hexagonal Hf3C2Sb [P63/mmc, no. 194] was studied in HSE06, where its calculated band gap equals 0.00 eV.
Within PBEsol, orthorhombic palladium zinc oxide (Pd3ZnO6) [Cmmm, no. 65] (-1% [010] uniaxial strain) is found to have a calculated band gap of 0.17 eV.
Within PBEsol, trigonal cuprous hexafluoroantimonate [P-3m1, no. 164] is found to have a formation energy of -1.91 eV/atom.
monoclinic C4H8N2O3 [P21, no. 4] (at a pressure of 2 GPa) was studied in rVV10 (remark: doubtful), where its hole mass (harmonic mean over directions) equals 2.392 m_e.
monoclinic Na2CdSnSSe3 [Cm, no. 8] was studied in PBEsol (remark: doubtful), where its static dielectric constant equals 8.1.
Within PBEsol, trigonal Cu-Ag-Sn compound Cu4Ag3Sn3 [P3m1, no. 156] (biaxially strained by -1.5% in the (0001) plane) is found to have a volume of 18.1 Å³/atom.
Within PBEsol, monoclinic Co-Ni-Cu-Al compound CoNi2Cu3Al6 [Pm, no. 6] is found to have a magnetic moment of 0.02 μB/atom.
Within LDA, RuCoCu2Al6 [P3m1] (remark: doubtful: it includes the strain energy of another functional's geometry) is found to have a formation energy of -0.41 eV/atom.
Within HSE12s, monoclinic Mn-Ni compound MnNi2 [P21/m, no. 11] (+3% [100] uniaxial strain) (remark: doubtful: the cells may be in different spin or electronic states, so their differences needn't come from the stated change) is found to have a magnetic moment of 0.50 μB/atom.
Within r2SCAN, TiSi4C5 [R3m] (+2% uniaxial strain along [1-100]) is found to have an electron effective mass of 0.50 m_e.
Within vdW-DF-C09, CuNiO2 [R-3m] (on the lattice of CuFeO2) (remark: doubtful: a control may not isolate what it is meant to, or may not be quite as described) is found to have a density of states within about 0.2 eV of the Fermi level of 0.605 states/eV per atom, a mean Fermi velocity of 2.162 10⁵ m/s, a spin polarisation near the Fermi level of 76.04 % and a largest spin moment on one atom of 0.726 μB.
Within r2SCAN, monoclinic dipotassium pentaselenide [C2/m, no. 12] is found to have a hole mass (harmonic mean over directions) of 0.466 m_e.
tetragonal strontium scandium hafnium oxide (SrSc2HfO6) [P4/mmm, no. 123] was studied in HSE06, where its volume equals 12.5 Å³/atom.
tetragonal Ni-Pt-Pd-Au compound NiPtPd4Au2 [I4/mmm, no. 139] was studied in r2SCAN, where its density equals 14.68 g/cm³, its mean distance to the nearest neighbour equals 2.714 Å, its lattice constant a equals 3.935 Å, its lattice constant c equals 15.68 Å and its mean distance from the Ni site to its 12 nearest neighbours equals 2.722 Å.
Within vdW-DF-cx, trigonal lead mercury zinc selenide (PbHgZn2Se4) [P3m1, no. 156] is found to have a formation energy of -0.40 eV/atom.
orthorhombic AsInO3 [Pnma, no. 62] was studied in SevenNet-l3i5 (machine-learned potential), where its shear modulus (Hill average) equals 44.85 GPa, its Young's modulus (Hill average) equals 117.1 GPa, its Poisson's ratio (Hill average) equals 0.305, its longitudinal speed of sound in a polycrystal equals 5.116 km/s, its transverse speed of sound in a polycrystal equals 2.709 km/s and its elastic Debye temperature equals 384.2 K.
Within PET-OMat-S (machine-learned potential), tetragonal Mn-Pt-Ni compound MnPtNi2 [P4/mmm, no. 123] is found to have a bulk modulus of 166 GPa.
Within MS1, rhombohedral Si4CSn3 [R3m, no. 160] (remark: doubtful: it includes the strain energy of another functional's geometry) is found to have a formation energy of 0.67 eV/atom.
orthorhombic C3H5N3O8 [Cmc21, no. 36] (-1.5% biaxial (001) strain at constant perpendicular cell length) was studied in r2SCAN+rVV10 (remark: doubtful), where its electron effective mass equals 6.28 m_e.
tetragonal Ca-Ir-In compound CaIr2In7 [I4/mmm, no. 139] was studied in r2SCAN, where its lattice constant a equals 4.588 Å, its lattice constant c equals 21.64 Å, its density equals 8.955 g/cm³ and its mean distance to the nearest neighbour equals 2.838 Å.
Sr4TeSe3 [I4/mmm] was studied in r2SCAN, where its volume equals 32.7 Å³/atom.
Within r2SCAN, TaWTi3C5 [R3m] (on the lattice of ZrWTi3C5) is found to have a mean distance to the nearest neighbour of 2.201 Å and a mean distance from the Ta site to its 6 nearest neighbours of 2.225 Å.
orthorhombic Mg3TeSe2 [Immm, no. 71] (biaxially strained by +1% in the (010) plane) was studied in RS-DDH, where its calculated smallest direct gap equals 1.575 eV.
ZrRuCoGa [P42/mmc] was studied in r2SCAN, where its density of states within about 0.4 eV of the Fermi level equals 0.290 states/eV per atom.
MgHf3N4 [I4/mmm] was studied in WC, where its volume equals 11.2 Å³/atom.
rhombohedral Sc2InSbO6 [R3, no. 146] was studied in HSE06, where its calculated smallest direct gap equals 3.162 eV and its hole mass (harmonic mean over directions) equals 2.289 m_e.
Within r2SCAN, monoclinic Ag2InSeS2 [Cc, no. 9] is found to have a formation energy of -0.35 eV/atom.
In the lab, unstrained HfO2 (monoclinic, P21/c) shows a band gap of 5.7 eV. Within HSE06@PBE, baddeleyite-type hafnium(IV) oxide (-2.25% biaxial (001) strain at constant perpendicular cell length) is found to have a calculated band gap of 5.93 eV.
Within mBEEF, monoclinic magnesium tantalum nitride (Mg2TaN3) [C2/c, no. 15] (+1.5% [010] uniaxial strain) is found to have a calculated band gap of 1.95 eV.
Within r2SCAN, monoclinic Sr2GeO2S2 [C2/m, no. 12] is found to have a bulk modulus of 72 GPa.
corundum-type diindium trioxide [R-3c, no. 167] (-3% [1-100] uniaxial strain) was studied in HSE06 (remark: doubtful), where its hole mass (harmonic mean over directions) equals 1.370 m_e.
Within TM, orthorhombic MnCoSi (+1% [010] uniaxial strain) is found to have a magnetic moment of 1.25 μB/atom.